1. IrPtPd2Si4 in Pm, No. 6: PET-MAD-S 1.6 (machine-learned potential) VRH shear modulus G 82.67 GPa, VRH-averaged elastic modulus E 212.2 GPa, VRH Poisson's ratio 0.283
2. ordered Cd0.5Hg0.5Se0.25Te0.75 in R3m, No. 160: PET-OMAD-S (machine-learned potential) VRH shear modulus G 12.53 GPa, VRH-averaged elastic modulus E 34.18 GPa, C11 62.50 GPa, C12 32.49 GPa, C13 29.90 GPa, C33 67.34 GPa